Hf2CAs in R-3m, No. 166
functional: r2SCAN
DOS within ~0.2 eV of E_F: 0.314 states/eV per atom
average v_F: 6.671 10⁵ m/s

Ta2TiC3 in Immm, No. 71
functional: PBEsol
DOS within ~0.2 eV of E_F: 0.302 states/eV per atom

ZrW in Cmmm, No. 65
functional: RPBE
DOS within ~0.2 eV of E_F: 1.268 states/eV per atom
average v_F: 4.922 10⁵ m/s
VRH shear modulus G: 48.25 GPa
polycrystalline Young's modulus (Hill): 132.2 GPa
polycrystalline Poisson's ratio ν (Hill average): 0.369
v_L (polycrystal): 4.396 km s⁻¹

bct tin in I4/mmm, No. 139
functional: PBE
DOS within ~0.2 eV of E_F: 0.550 states/eV per atom
average v_F: 14.82 10⁵ m/s
VRH shear modulus G: 7.92 GPa
polycrystalline Young's modulus (Hill): 22.48 GPa
elastic stiffness c11: 54.14 GPa
elastic stiffness c12: 48.88 GPa
experiment: Sn (tetragonal, I41/amd): shear modulus = 18.4 GPa; Sn (β (tetragonal), I41/amd): Young's modulus = 44 GPa

Nb2MnFe in P4/mmm, No. 123
functional: LAK
DOS within ~0.2 eV of E_F: 0.649 states/eV per atom
DOS spin polarization near E_F: 38.65 %
highest spin magnetic moment among all atomic sites: 2.490 μB

Sr2Zn4TlIn in R-3m, No. 166, using the Sr2Hg4TlIn cell parameters
functional: LAK
DOS within ~0.2 eV of E_F: 0.413 states/eV per atom

BiNbS2Se2 in P3m1, No. 156
functional: PBE
DOS within ~0.2 eV of E_F: 0.792 states/eV per atom

beta′-AgZn in Pm-3m, No. 221, under biaxial strain of +2% in the (001) plane
functional: r2SCAN
DOS within ~0.2 eV of E_F: 0.235 states/eV per atom
average v_F: 14.69 10⁵ m/s
strain energy per atom: 3.050 meV/atom
average in-plane stress (σ_xx + σ_yy)/2 (tensile > 0): 2.021 GPa

MgCoO2 in P4/mmm, No. 123
functional: PBEsol
DOS within ~0.2 eV of E_F: 0.707 states/eV per atom
average v_F: 2.657 10⁵ m/s
DOS spin polarization near E_F: -73.14 %
highest spin magnetic moment among all atomic sites: 1.391 μB

VSnSe4 in P2/m, No. 10, using the VSnS4 cell parameters
functional: LDA
DOS within ~0.2 eV of E_F: 0.541 states/eV per atom
DOS spin polarization near E_F: 9.71 %
highest spin magnetic moment among all atomic sites: 0.212 μB

Mg3CuO4 in Pm-3m, No. 221, (001) biaxial strain, ε_∥ = +1%, ε_⊥ = 0
functional: PBEsol
DOS within ~0.2 eV of E_F: 0.175 states/eV per atom
strain energy per atom: 1.865 meV/atom
average in-plane stress (σ_xx + σ_yy)/2 (tensile > 0): 3.768 GPa

Hf2TiNbN4 in Cmmm, No. 65, under biaxial strain of +0.5% in the (001) plane
functional: PBEsol
DOS within ~0.2 eV of E_F: 0.401 states/eV per atom
strain energy per atom: 0.843 meV/atom
average in-plane stress (σ_xx + σ_yy)/2 (tensile > 0): 2.889 GPa

CdMnO2 in R-3m, +0.75% biaxial strain in the (0001) plane
functional: PBE
remark: not the ground state; doubtful
DOS within ~0.2 eV of E_F: 0.153 states/eV per atom
DOS spin polarization near E_F: 84.53 %

Li3Al2 in R-3m, No. 166
functional: PBE+D3
DOS within ~0.2 eV of E_F: 0.195 states/eV per atom

tungsten mononitride in P6_3mc, No. 186
functional: RPBE
DOS within ~0.2 eV of E_F: 0.670 states/eV per atom
average v_F: 4.041 10⁵ m/s

LiGaSTe in P3m1, No. 156
functional: r2SCAN
DOS within ~0.2 eV of E_F: 0.208 states/eV per atom
average v_F: 4.500 10⁵ m/s